Computed values

the reaction MoCp2Cl2* → MoCpCl2* + (Cp)* on Mo(110) precovered with 9.1 CO per nm² (supercell area of 1.75 nm²) was studied in optB88-vdW//rev-vdW-DF2 (remark: the same calculation in rev-vdW-DF2 missed its lab check on clean surfaces' barriers; the barrier may be far too high, as the path may not begin at the reactant's lowest pose; any barrier to entering the layer is left out; no saddle, and the path may rise further), where its maximum energy along the proposed reaction path, relative to the gas-phase reactant equals -0.99 eV.